Simulation summary

Compound & Space group & Case & Theory & Result & expt. \\
\hline
Ir4Ge5 & P-4c2 & - & PBEsol & calculated density 12.99 g/cc & - \\
B₃₇N₃₅ & No. 8 & - & r²SCAN & calculated density 2.20 g/cc; ΔE vs. competing phases 60 meV per atom; cohesive energy (E_coh) 6.79 eV atom⁻¹ & - \\
OsC₂O₂I₂ & No. 2 & - & r²SCAN+rVV10 & calculated density 4.96 g/cc; cohesive energy (E_coh) 5.21 eV atom⁻¹ & - \\
MnRh2O4 & Fd-3m & - & r²SCAN+U & calculated density 6.70 g/cc; ΔE vs. competing phases -15 meV per atom & - \\
NaInB₂N₂ & No. 194 & - & r²SCAN & calculated density 2.97 g/cc; ΔE vs. competing phases 47 meV per atom; cohesive energy (E_coh) 5.20 eV atom⁻¹; electronic DOS g(EF) 0.03 per eV per atom & - \\
GdBi₁₅O₁₆(SO₃)₈ & No. 1 & - & r²SCAN & calculated density 7.67 g/cc; ΔE vs. competing phases 69 meV per atom; cohesive energy (E_coh) 4.18 eV atom⁻¹ & - \\
CdAl2GeAs4 & I-42m & - & r²SCAN+rVV10 & calculated density 4.72 g/cc; ΔE vs. competing phases 8 meV per atom; cohesive energy (E_coh) 3.50 eV atom⁻¹ & - \\
Zr₃Al₂Ge & No. 63 & - & r²SCAN & calculated density 5.68 g/cc; ΔE vs. competing phases 34 meV per atom; cohesive energy (E_coh) 5.37 eV atom⁻¹; electronic DOS g(EF) 0.52 per eV per atom & - \\
In₂AsP & No. 33 & - & r²SCAN & calculated density 5.15 g/cc; ΔE vs. competing phases 8 meV per atom; cohesive energy (E_coh) 3.14 eV atom⁻¹ & - \\
Ta₆SnC₅ & No. 164 & - & r²SCAN & calculated density 13.82 g/cc; ΔE vs. competing phases 66 meV per atom; cohesive energy (E_coh) 8.01 eV atom⁻¹; electronic DOS g(EF) 0.34 per eV per atom & - \\
MoRe₇Al₄ & No. 99 & - & r²SCAN & calculated density 14.51 g/cc; ΔE vs. competing phases 70 meV per atom; cohesive energy (E_coh) 6.30 eV atom⁻¹; electronic DOS g(EF) 0.45 per eV per atom & - \\
CaAg₂O₄ & No. 88 & - & r²SCAN & calculated density 5.99 g/cc; cohesive energy (E_coh) 3.85 eV atom⁻¹ & - \\
Zr₃O₅Cl₂ & No. 12 & - & r²SCAN & calculated density 4.71 g/cc; ΔE vs. competing phases 54 meV per atom; cohesive energy (E_coh) 6.67 eV atom⁻¹ & - \\
BiGe5Se6 & P21/m & - & rev-vdW-DF2 & calculated density 6.01 g/cc; ΔE vs. competing phases 56 meV per atom; electronic DOS g(EF) 0.25 per eV per atom & - \\
CuTiRuO₆ & No. 33 & - & r²SCAN & calculated density 5.61 g/cc; ΔE vs. competing phases 51 meV per atom; cohesive energy (E_coh) 5.19 eV atom⁻¹ & - \\
monoclinic tungsten dioxide & No. 14 & - & r²SCAN+U & calculated density 10.56 g/cc & density = 10.82 g/cm³ (monoclinic, X-ray density) \\
Ca₇CuAl₁₇Se₃₂ & No. 1 & - & r²SCAN & calculated density 3.82 g/cc; ΔE vs. competing phases 42 meV per atom; cohesive energy (E_coh) 4.10 eV atom⁻¹ & - \\
Lu₂TiO₅ & No. 63 & - & r²SCAN & calculated density 7.10 g/cc; ΔE vs. competing phases 74 meV per atom; cohesive energy (E_coh) 7.03 eV atom⁻¹ & - \\
Sc₂TiTa₂S & No. 129 & - & PBEsol & calculated density 7.94 g/cc; ΔE vs. competing phases 112 meV per atom; electronic DOS g(EF) 0.93 per eV per atom & - \\
K₃NaHf₂Te₆ & No. 12 & - & r²SCAN+rVV10 & calculated density 5.32 g/cc; ΔE vs. competing phases -13 meV per atom; cohesive energy (E_coh) 3.86 eV atom⁻¹ & - \\
Ba₃Ir₂Ga₃ & No. 63 & - & r²SCAN & calculated density 7.72 g/cc; ΔE vs. competing phases 39 meV per atom; cohesive energy (E_coh) 4.12 eV atom⁻¹; electronic DOS g(EF) 0.58 per eV per atom & - \\
Hf₅Ir₂Cu₃AlSn₄ & No. 5 & - & r²SCAN & calculated density 10.95 g/cc; ΔE vs. competing phases -45 meV per atom; cohesive energy (E_coh) 5.54 eV atom⁻¹ & - \\
K₂PtC₂ & No. 164 & - & r²SCAN & calculated density 4.17 g/cc; ΔE vs. competing phases -56 meV per atom; cohesive energy (E_coh) 4.70 eV atom⁻¹ & - \\
CsLiCu₂S₄ & No. 121 & - & r²SCAN+rVV10 & calculated density 3.77 g/cc; ΔE vs. competing phases 102 meV per atom; cohesive energy (E_coh) 3.53 eV atom⁻¹ & - \\
Zn₂GeSiP₄ & No. 82 & - & r²SCAN+rVV10 & calculated density 3.84 g/cc; ΔE vs. competing phases 0 meV per atom; cohesive energy (E_coh) 3.64 eV atom⁻¹ & - \\
KLiS₄ & No. 15 & - & r²SCAN & calculated density 1.90 g/cc; ΔE vs. competing phases 68 meV per atom; cohesive energy (E_coh) 3.10 eV atom⁻¹ & - \\
zinc pyrovanadate & No. 2 & no spin & r²SCAN+rVV10 & calculated density 4.28 g/cc; cohesive energy (E_coh) 5.22 eV atom⁻¹ & - \\
YHfN2 & R-3m & - & r²SCAN & calculated density 9.49 g/cc; ΔE vs. competing phases 42 meV per atom; cohesive energy (E_coh) 6.95 eV atom⁻¹; electronic DOS g(EF) 0.19 per eV per atom & - \\
Y₃O₃BrF₂ & No. 164 & - & r²SCAN+rVV10 & calculated density 5.06 g/cc; cohesive energy (E_coh) 6.64 eV atom⁻¹ & - \\
LiSr₂SbTe & No. 194 & - & r²SCAN+rVV10 & calculated density 4.55 g/cc; ΔE vs. competing phases 9 meV per atom; cohesive energy (E_coh) 3.65 eV atom⁻¹ & - \\
silver antimony selenide & No. 123 & - & r²SCAN+rVV10 & calculated density 6.93 g/cc; ΔE vs. competing phases 73 meV per atom; cohesive energy (E_coh) 2.98 eV atom⁻¹; electronic DOS g(EF) 0.19 per eV per atom & AgSbSe2 (halite, Fm-3m): density = 6.6 g/cm³ \\
Mg4As2O & I4/mmm & - & r²SCAN+rVV10 & calculated density 3.84 g/cc; ΔE vs. competing phases 75 meV per atom; cohesive energy (E_coh) 3.67 eV atom⁻¹ & - \\